Ge substituting for P (site 3 of 3) in Ga8P7As [R3, rhombohedral] (1 out of 14) was studied in HSE06 hybrid DFT, where its calculated max. energy gap near EF equals 0.234 eV and its calculated gap between the highest occupied and lowest unoccupied levels equals 0.000 eV. Cu4PdO8 [F-43m, cubic] was studied in WC (remark: doubtful: it includes the strain energy of another functional's geometry), where its ΔEf equals -0.21 eV atom⁻¹. A (001)-oriented surface of Zr3Au2Zn4 [C2/m, monoclinic] (21.0 Å thick layer) was studied in HSE06 hybrid DFT, where its density of states within about 0.2 eV of the Fermi energy equals 0.581 states/eV per atom. Si substituting for Al in In3Al2P5 [C2/m, monoclinic] (1 out of 6) was studied in HSE06 hybrid DFT (remark: doubtful: it includes the strain energy of another functional's geometry), where its substitutional energy equals 0.28 eV. Within HSE06 hybrid DFT, Br substituting for Te (site 2 of 6) in Be3CdZn2Te6 [P3m1, trigonal] (1 out of 24) is found to have a calculated gap between the highest occupied and lowest unoccupied levels of 0.000 eV. The (10-10) surface of Cs2SrMnBr6 [P-3m1] (13.3 Å film) was studied in HSE06 hybrid DFT, where its calculated electronic band gap equals 4.62 eV. A (010) surface slab of NiCu2Al2 (t_film ≈ 7 Å, surface ∥ parent {001}_tet) was studied in SG4, where its work function equals 4.41 eV. Within optB86b-vdW, a (10-10)-oriented surface of Mg4Rh2Ag3 [P-3m1, trigonal] (7.7 Å thick layer) (remark: doubtful: it includes the strain energy of another functional's geometry) is found to have a surface energy σ of 1.57 J/m².